Calculated properties

vdW-DF2 gives AcSBr (#129) (-1.2% uniaxial strain along [001]) a volume of 34.2 Å³ per atom.
DFT-PBEsol predicts that Cd2Fe3Si (R-3m) (+2.4% biaxial strain in the (0001) plane, other dimensions held) has a lowest optical phonon at the zone centre (negative if imaginary) of 114.7 cm⁻¹.
DFT-r2SCAN predicts that TiSrSb (#139) has a density of states within about 0.2 eV of the Fermi level of 0.964 states/eV per atom.
DFT-PBEsol predicts that Ni₆ZnTi (#65) has a bulk modulus of 205 GPa.
DFT-r2SCAN predicts that Zn₃Pt₂Ca (#191) has a resistivity at 300 K of 9.8 μΩ cm.
DFT (LDA) predicts that AlGaSbBi (#24) has a bulk modulus of 51 GPa.
DFT-PBEsol predicts that β-tellurium(VI) oxide (+3% uniaxial strain along [0001]) has a lowest optical phonon at the zone centre (negative if imaginary) of 192.1 cm⁻¹.
DFT-PBEsol gives In₂LaKBr₆ (#146) (on the lattice of KYIn2Br6) a static permittivity of 10.2.